We ran r²SCAN-D4//ωB97X-D3(BJ) on the gas-phase dissociative electron attachment e⁻ + FNO2 → FNO + O⁻ (remark: not checked against measurements) and found that its thermochemical onset at 0 K is 1.77 eV.
We ran PBE0-D3(BJ)//ωB97X-D3(BJ) on the reaction SiH2(CO)(g) + e⁻ → SiH(CO)⁺(g) + H⁻(g) + e⁻ (remark: not checked against measurements) and found that its thermochemical onset at 0 K is 10.62 eV.
We ran B2GP-PLYP-D3(BJ)//ωB97X-D3(BJ) on the fragmentation of an isolated AsH(CF3) molecule into AsH⁻ and CF3 upon electron attachment (remark: not checked against measurements) and found that its thermochemical onset at 0 K is 1.47 eV.
When H atom elimination from WHCl2 upon gas-phase electron capture to leave the WCl2⁻ anion is calculated with PBE0-D3(BJ)//ωB97X-D3(BJ) (remark: not checked against measurements; a ground state's spin is unsure), the thermochemical onset at 0 K is 1.10 eV.
We ran CCSD(T)//ωB97X-D3(BJ) on Br atom elimination from TeBr(NH2) upon gas-phase electron capture to leave the Te(NH2)⁻ anion (remark: not checked against measurements) and found that its thermochemical onset at 0 K is 0.64 eV.
When the gas-phase dissociative ionization e⁻ + SiHFI2 → SiHI2⁺ + F + 2 e⁻ is calculated with PBE0-D3(BJ)//ωB97X-D3(BJ) (remark: not checked against measurements), the thermochemical onset at 0 K is 13.49 eV.
We ran ωB97M-V//ωB97X-D3(BJ) on the gas-phase ion-pair formation e⁻ + GaCl2(SMe) → GaCl2⁻ + SMe⁺ + e⁻ (remark: not checked against measurements) and found that its thermochemical onset at 0 K is 9.32 eV.
We ran B2GP-PLYP-D3(BJ)//ωB97X-D3(BJ) on Cl atom elimination from RhCl(CO)2 upon gas-phase electron capture to leave the Rh(CO)2⁻ anion (remark: not checked against measurements) and found that its thermochemical onset at 0 K is 1.12 eV.
We ran ωB97M-V//ωB97X-D3(BJ) on the gas-phase EI fragmentation pathway Ni(CO)4 + e⁻ → [Ni(CO)3]⁺ + CO + 2e⁻ (remark: not checked against measurements; unsure, as CCSD(T) disagrees; the double hybrid and the other functionals disagree) and found that its thermochemical onset at 0 K is 8.54 eV.
When the fragmentation of an isolated Rh(CO)(PF3) molecule into Rh(CO)⁻ and PF3 upon electron attachment is calculated with CCSD(T)//ωB97X-D3(BJ) (remark: not checked against measurements; some of this molecule's thresholds have a large triples correction), the thermochemical onset at 0 K is 0.11 eV.
When the reaction HfOCl2(g) + e⁻ → HfCl2⁺(g) + O(g) + 2e⁻ is calculated with CCSD(T)//ωB97X-D3(BJ) (remark: not checked against measurements), the thermochemical onset at 0 K is 14.86 eV.
When the reaction SiHFBr(g) + e⁻ → SiFBr⁺(g) + H(g) + 2e⁻ is calculated with ωB97M-V//ωB97X-D3(BJ) (remark: not checked against measurements), the thermochemical onset at 0 K is 11.61 eV.
When the gas-phase ion-pair formation e⁻ + MgH(OiPr) → Mg(OiPr)⁺ (rearranged) + H⁻ + e⁻ is calculated with ωB97M-V//ωB97X-D3(BJ) (remark: not checked against measurements), the thermochemical onset at 0 K is 9.33 eV.
We ran r²SCAN-D4//ωB97X-D3(BJ) on the gas-phase dissociative electron attachment e⁻ + HfCl4(NCMe) → HfCl3(NCMe) + Cl⁻ (NCMe: acetonitrile) (remark: not checked against measurements) and found that its thermochemical onset at 0 K is 0.91 eV.
We ran ωB97M-V//ωB97X-D3(BJ) on the gas-phase ion-pair formation e⁻ + Ru(CO)4(SMe2) → Ru(CO)4⁻ + Me2S⁺ + e⁻ (remark: not checked against measurements) and found that its thermochemical onset at 0 K is 7.93 eV.
When the gas-phase dissociative ionization e⁻ + Mo(vinyl)F5 → MoF5 + C2H3⁺ + 2 e⁻ is calculated with B2GP-PLYP-D3(BJ)//ωB97X-D3(BJ) (remark: not checked against measurements), the thermochemical onset at 0 K is 10.06 eV.
We ran PBE0-D3(BJ)//ωB97X-D3(BJ) on the gas-phase dissociative electron attachment e⁻ + ZnMe2(PH3) → ZnMe(PH3) + CH3⁻ (remark: not checked against measurements) and found that its thermochemical onset at 0 K is 3.08 eV.
We ran B2GP-PLYP-D3(BJ)//ωB97X-D3(BJ) on the gas-phase dissociative ionization e⁻ + MoCl(NCMe)2 → MoCl(NCMe)⁺ + MeCN + 2 e⁻ (NCMe: acetonitrile) (remark: not checked against measurements) and found that its thermochemical onset at 0 K is 7.10 eV.
We ran r²SCAN-D4//ωB97X-D3(BJ) on the reaction CF2I(g) + e⁻ → CFI⁺(g) + F(g) + 2e⁻ (remark: not checked against measurements) and found that its thermochemical onset at 0 K is 13.47 eV.
When the gas-phase dissociative electron attachment e⁻ + Al(CH2tBu)Cl2 → AlCl2⁻ + CH2tBu is calculated with r²SCAN-D4//ωB97X-D3(BJ) (remark: not checked against measurements), the thermochemical onset at 0 K is 1.05 eV.
When the gas-phase dissociative ionization e⁻ + ZrH(NHMe)3 → ZrH(NHMe)2⁺ + NHMe + 2 e⁻ is calculated with PBE0-D3(BJ)//ωB97X-D3(BJ) (remark: not checked against measurements), the thermochemical onset at 0 K is 9.81 eV.
We ran ωB97M-V//ωB97X-D3(BJ) on the gas-phase dissociative electron attachment e⁻ + ZrO → Zr + O⁻ (remark: not checked against measurements; a ground state's spin is unsure; spin-contaminated; an atom's spin-orbit lowering may be too small) and found that its thermochemical onset at 0 K is 6.13 eV.
When the gas-phase reaction e + POF → PO + F⁺ + 2e is calculated with B2GP-PLYP-D3(BJ)//ωB97X-D3(BJ) (remark: not checked against measurements), the thermochemical onset at 0 K is 22.89 eV.
We ran B2GP-PLYP-D3(BJ)//ωB97X-D3(BJ) on the gas-phase reaction e + SiFBr → SiF + Br⁺ + 2e (remark: not checked against measurements) and found that its thermochemical onset at 0 K is 15.54 eV.
We ran PBE0-D3(BJ)//ωB97X-D3(BJ) on the gas-phase dissociative electron attachment e⁻ + GaH(OEt) → Ga(OEt) + H⁻ (remark: not checked against measurements) and found that its thermochemical onset at 0 K is 0.47 eV.
We ran CCSD(T)//ωB97X-D3(BJ) on the reaction COBr(g) + e⁻ → CBr⁺(g) + O⁻(g) + e⁻ (remark: not checked against measurements) and found that its thermochemical onset at 0 K is 14.75 eV.
We ran r²SCAN-D4//ωB97X-D3(BJ) on the gas-phase dissociative ionization e⁻ + ZrCp → Zr + Cp⁺ + 2 e⁻ (remark: not checked against measurements; a ground state's spin is unsure; an atom's spin-orbit lowering may be too small) and found that its thermochemical onset at 0 K is 12.49 eV.
When the gas-phase ion-pair formation e⁻ + tBuNH2 → tBu⁺ + NH2⁻ + e⁻ (parent molecule: tert-butylamine) is calculated with r²SCAN-D4//ωB97X-D3(BJ) (remark: not checked against measurements), the thermochemical onset at 0 K is 9.43 eV.
When the gas-phase dissociative ionization e⁻ + Ir(MeCp)(cod) → Ir(cod) + MeCp⁺ + 2 e⁻ (cod: 1,5-cyclooctadiene) is calculated with B2GP-PLYP-D3(BJ)//ωB97X-D3(BJ) (remark: not checked against measurements; a ground state's spin is unsure), the thermochemical onset at 0 K is 13.12 eV.
We ran PBE0-D3(BJ)//ωB97X-D3(BJ) on the gas-phase ion-pair formation e⁻ + InMe3(PH3) → InMe2(PH3)⁺ + CH3⁻ + e⁻ (remark: not checked against measurements) and found that its thermochemical onset at 0 K is 7.96 eV.
We ran B2GP-PLYP-D3(BJ)//ωB97X-D3(BJ) on the fragmentation of an isolated SnF4(NH3) molecule into SnF4⁻ and NH3 upon electron attachment (remark: not checked against measurements) and found that its thermochemical onset at 0 K is -1.28 eV.
We ran ωB97M-V//ωB97X-D3(BJ) on the gas-phase dissociative ionization e⁻ + Al(iPr)Cl2 → AlCl2 + iPr⁺ + 2 e⁻ (remark: not checked against measurements) and found that its thermochemical onset at 0 K is 10.44 eV.